Calculations on Se2S [P1] with r2SCAN and r2SCAN+rVV10 (remark: signs depend on the cell's orientation) yield an electro-optic tensor element r53 of -0.16 pm/V, an electro-optic tensor element r32 of -0.13 pm/V, an electro-optic tensor element r41 of 0.10 pm/V, an electro-optic tensor element r52 of -0.04 pm/V, an electro-optic tensor element r43 of -0.03 pm/V and an electro-optic tensor element r61 of -0.03 pm/V.

With r2SCAN and r2SCAN+rVV10, we obtain for In2S3 [I41md] (remark: signs depend on the cell's orientation) an electro-optic tensor element r33 of -2.54 pm/V, an electro-optic tensor element r51 of -0.73 pm/V and an electro-optic tensor element r13 of 0.32 pm/V.

With r²SCAN, we obtain for MgZnS2 [Cm] (remark: signs depend on the cell's orientation) an electro-optic tensor element r62 of 0.45 pm/V, an electro-optic tensor element r13 of -0.41 pm/V, an electro-optic tensor element r51 of -0.34 pm/V and an electro-optic tensor element r33 of -0.28 pm/V.

Calculations on LiNbWO6 [P-421m] with r²SCAN (remark: signs depend on the cell's orientation) yield an electro-optic tensor element r41 of -56.4 pm/V and an electro-optic tensor element r63 of -0.72 pm/V.

With r²SCAN, we obtain for SrCaSn2O6 [Pmn21] (remark: signs depend on the cell's orientation) an electro-optic tensor element r33 of -0.55 pm/V, an electro-optic tensor element r51 of 0.43 pm/V, an electro-optic tensor element r23 of 0.20 pm/V, an electro-optic tensor element r42 of 0.14 pm/V and an electro-optic tensor element r13 of 0.13 pm/V.

Calculations on half-Heusler LuNiSb [F-43m] with r²SCAN (remark: signs depend on the cell's orientation) yield an electro-optic tensor element r41 of 2.40 pm/V.

Calculations on swedenborgite NaBe4SbO7 with r²SCAN (remark: signs depend on the cell's orientation) yield an electro-optic tensor element r33 of 1.10 pm/V, an electro-optic tensor element r13 of -0.46 pm/V and an electro-optic tensor element r51 of -0.45 pm/V.

With r²SCAN, we obtain for MgZn7Se8 [F-43m] (remark: signs depend on the cell's orientation) an electro-optic tensor element r41 of -2.28 pm/V.

Calculations on Zr2Pt2AlBi [I-42d] with r²SCAN (remark: signs depend on the cell's orientation) yield an electro-optic tensor element r41 of -0.83 pm/V and an electro-optic tensor element r63 of -0.78 pm/V.

With r2SCAN and r2SCAN+rVV10, we obtain for ZrS2 [P63mc] (remark: signs depend on the cell's orientation) an electro-optic tensor element r33 of 1.56 pm/V, an electro-optic tensor element r51 of -1.16 pm/V and an electro-optic tensor element r13 of -0.01 pm/V.

With r2SCAN and r2SCAN+rVV10, we obtain for MgAl2TeSe3 [P1] (remark: signs depend on the cell's orientation) an electro-optic tensor element r31 of -0.58 pm/V, an electro-optic tensor element r51 of 0.37 pm/V, an electro-optic tensor element r42 of -0.34 pm/V, an electro-optic tensor element r13 of 0.30 pm/V, an electro-optic tensor element r33 of -0.28 pm/V and an electro-optic tensor element r32 of 0.22 pm/V.

Calculations on Ga5P3Te2S [Pmm2] with r²SCAN (remark: signs depend on the cell's orientation) yield an electro-optic tensor element r51 of 2.76 pm/V, an electro-optic tensor element r23 of -2.65 pm/V, an electro-optic tensor element r42 of -2.53 pm/V, an electro-optic tensor element r13 of 2.40 pm/V and an electro-optic tensor element r33 of 0.60 pm/V.